According to r²SCAN, YSc2Ag in P4mm has an electric field gradient V_zz at Y of -3.20 ×10²¹ V/m², an EFG asymmetry parameter η at the Y site of 0.00, an electric field gradient V_zz at Ag of -4.26 ×10²¹ V/m² and an EFG asymmetry parameter η at the Ag site of 0.00.
At the r²SCAN level, V2NiB2 in P4/mbm shows a V/N of 9.3 Å³/atom.